Task: estimate the HSE result for the point defect Hf(C) in cubic C (Fd-3m).
Answer: ZPL (e⁻ capture at q = +1) 4.80 eV, E_rel (e⁻ capture at q = +1) 0.36 eV, average phonon energy for electron capture in charge state +1 94 meV, lower bound on the HR factor for electron capture at charge +1 3.8, classical nonradiative multiphonon (NMP) barrier for electron capture in charge state +1 13.66 eV and emission peak energy for radiative electron capture in charge state +1 4.44 eV

Q: What does r2SCAN with HSE06 band edges give for Br on C's site in 3C-SiC (F-43m) (remark: an unsure finite-size correction)?
A: The ZPL energy for hole capture by the +2 charge state is 1.42 eV, the reorganization energy for hole capture by the q = +2 defect is 0.13 eV, the ⟨ħω⟩ (h⁺ capture, initial q = +2) is 78 meV, the lower bound on the Huang–Rhys factor S for hole capture in charge state +2 is 1.7, the classical barrier for nonradiative hole capture in charge state +2 is 3.13 eV and the emission bandwidth at room temperature for hole capture by a center of charge +2 is 0.25 eV.

Q: What does r2SCAN+rVV10 with HSE06 band edges give for C on Se's site in γ-InSe (R3m) (on the 3a site with 3 In neighbours at a mean 2.65 Å)?
A: The ZPL (e⁻ capture at q = 0) is 0.85 eV, the E_rel (e⁻ capture at q = 0) is 0.09 eV and the FWHM at room temperature of the luminescence from electron capture by a centre of charge 0 is 0.16 eV.

Q: What does r2SCAN+rVV10 with HSE06 band edges give for the point defect Ti(i) in greenockite (CdS) (remark: a lower state may be missing; an unsure finite-size correction)?
A: The ZPL (e⁻ capture at q = +3) is 1.48 eV, the E_rel (e⁻ capture at q = +3) is 0.45 eV, the average phonon energy for electron capture in charge state +3 is 30 meV, the lower bound on the HR factor for electron capture at charge +3 is 14.8, the classical nonradiative multiphonon (NMP) barrier for electron capture in charge state +3 is 0.59 eV and the FWHM at room temperature of the luminescence from electron capture by a centre of charge +3 is 0.38 eV.

Q: What does HSE give for the point defect Ga(Si) in β-N4Si3 (remark: not checked against measurements)?
A: The ZPL (e⁻ capture at q = 0) is 5.12 eV, the E_rel (e⁻ capture at q = 0) is 0.89 eV, the average phonon energy for electron capture in charge state 0 is 85 meV, the lower bound on the HR factor for electron capture at charge 0 is 10.4, the classical nonradiative multiphonon (NMP) barrier for electron capture in charge state 0 is 5.02 eV and the emission peak energy for radiative electron capture in charge state 0 is 4.23 eV.

Q: What does r2SCAN with HSE06 band edges give for interstitial Cr in cubic BAs (F-43m) (remark: a lower state may be missing)?
A: The ZPL (e⁻ capture at q = +1) is 1.17 eV, the E_rel (e⁻ capture at q = +1) is 0.08 eV, the average phonon energy for electron capture in charge state +1 is 49 meV, the lower bound on the HR factor for electron capture at charge +1 is 1.7, the classical nonradiative multiphonon (NMP) barrier for electron capture in charge state +1 is 3.51 eV and the FWHM at room temperature of the luminescence from electron capture by a centre of charge +1 is 0.18 eV.

Q: What does DD-RSH-CAM give for the point defect C(Al) in rhombohedral AlLaO3 (remark: a charge may not be stable; this method missed its lab check on levels)?
A: The ZPL energy for hole capture by the 0 charge state is 5.08 eV, the reorganization energy for hole capture by the q = 0 defect is 2.23 eV, the ⟨ħω⟩ (h⁺ capture, initial q = 0) is 99 meV, the lower bound on the Huang–Rhys factor S for hole capture in charge state 0 is 22.6, the classical barrier for nonradiative hole capture in charge state 0 is 0.91 eV and the emission maximum assuming radiative hole capture by a center of charge 0 is 2.85 eV.

Q: What does r2SCAN+rVV10 with HSE06 band edges give for the point defect Co(i) in orthorhombic AsGeSe (Pnna) (remark: a lower state may be missing; a charge may not be stable)?
A: The ZPL energy for hole capture by the 0 charge state is 1.62 eV, the reorganization energy for hole capture by the q = 0 defect is 0.98 eV and the emission bandwidth at room temperature for hole capture by a center of charge 0 is 0.53 eV.

Task: estimate the DD-RSH-CAM result for the point defect As(F) in rutile F2Mg.
Answer: ZPL (e⁻ capture at q = +3) 7.53 eV, E_rel (e⁻ capture at q = +3) 1.82 eV, emission peak energy for radiative electron capture in charge state +3 5.72 eV and FWHM at room temperature of the luminescence from electron capture by a centre of charge +3 0.85 eV

Q: What does DD-RSH-CAM give for the point defect Nb(Al) in α-Al2O3 (R-3c)?
A: The ZPL (e⁻ capture at q = +2) is 5.36 eV, the E_rel (e⁻ capture at q = +2) is 1.35 eV, the average phonon energy for electron capture in charge state +2 is 100 meV, the lower bound on the HR factor for electron capture at charge +2 is 13.4, the classical nonradiative multiphonon (NMP) barrier for electron capture in charge state +2 is 2.99 eV and the emission peak energy for radiative electron capture in charge state +2 is 4.01 eV.

Task: estimate the r2SCAN with HSE06 band edges result for the point defect Cl(P) in zinc-blende AlP.
Answer: ZPL energy for hole capture by the +1 charge state 1.81 eV, reorganization energy for hole capture by the q = +1 defect 0.07 eV and emission bandwidth at room temperature for hole capture by a center of charge +1 0.14 eV

Task: estimate the r2SCAN with HSE06 band edges result for the point defect Fe(Si) in α-quartz O2Si (P3221) (remark: this method missed its lab check on levels).
Answer: ZPL (e⁻ capture at q = 0) 4.88 eV, E_rel (e⁻ capture at q = 0) 1.22 eV, average phonon energy for electron capture in charge state 0 103 meV, lower bound on the HR factor for electron capture at charge 0 11.8, classical nonradiative multiphonon (NMP) barrier for electron capture in charge state 0 2.75 eV and FWHM at room temperature of the luminescence from electron capture by a centre of charge 0 0.85 eV

Q: What does r2SCAN+rVV10 with HSE06 band edges give for the point defect Cl(S) in molybdenite (MoS2) (P63/mmc) (remark: this method missed its lab check on levels)?
A: The ZPL energy for hole capture by the 0 charge state is 0.99 eV, the reorganization energy for hole capture by the q = 0 defect is 0.18 eV, the ⟨ħω⟩ (h⁺ capture, initial q = 0) is 29 meV, the lower bound on the Huang–Rhys factor S for hole capture in charge state 0 is 6.1, the classical barrier for nonradiative hole capture in charge state 0 is 0.93 eV and the emission bandwidth at room temperature for hole capture by a center of charge 0 is 0.24 eV.

Q: What does DD-RSH-CAM give for the point defect C(Se) in 2H-Se2W?
A: The ZPL energy for hole capture by the -1 charge state is 0.84 eV, the reorganization energy for hole capture by the q = -1 defect is 0.07 eV, the emission maximum assuming radiative hole capture by a center of charge -1 is 0.76 eV and the emission bandwidth at room temperature for hole capture by a center of charge -1 is 0.15 eV.

Task: estimate the r2SCAN with HSE06 band edges result for Si on O's site in tetragonal BaTiO3 (P4mm) (on the 1b site with 2 Ti neighbours at a mean 2.05 Å) (remark: the perfect host is probably unstable at 0 K).
Answer: ZPL energy for hole capture by the +2 charge state 2.72 eV, reorganization energy for hole capture by the q = +2 defect 0.59 eV, ⟨ħω⟩ (h⁺ capture, initial q = +2) 80 meV, lower bound on the Huang–Rhys factor S for hole capture in charge state +2 7.4, classical barrier for nonradiative hole capture in charge state +2 1.91 eV and emission bandwidth at room temperature for hole capture by a center of charge +2 0.54 eV

Task: estimate the r2SCAN+rVV10 with HSE06 band edges result for the point defect Sn(Se) in 2H-MoSe2.
Answer: ZPL (e⁻ capture at q = 0) 0.75 eV, E_rel (e⁻ capture at q = 0) 0.09 eV, average phonon energy for electron capture in charge state 0 22 meV, lower bound on the HR factor for electron capture at charge 0 4.1, classical nonradiative multiphonon (NMP) barrier for electron capture in charge state 0 1.20 eV and FWHM at room temperature of the luminescence from electron capture by a centre of charge 0 0.17 eV